According to optB88-vdW, LiSbTe2 (P-3m1, No. 164) has an E_form of -0.46 eV per atom.
According to PET-OMAD-S (machine-learned potential), ordered Sn0.5Ge0.5Se0.5S0.5 (Amm2, No. 38) has a volume per atom of 23.0 Å3/atom.